Calculated properties

[AM05] Li2ClF (P4/mmm), (110) surface, 21.2 Å film: specific surface energy = -0.2 J/m2
[HSE06+D3(BJ)-ATM] SnO (Pmn21), sheet, 1 layer: E_vac − E_VBM = 6.0 eV [lab value: SnO (P4/nmm): ionisation energy 4.65 eV (film, p-type, measured in air, photoelectron spectroscopy in air)]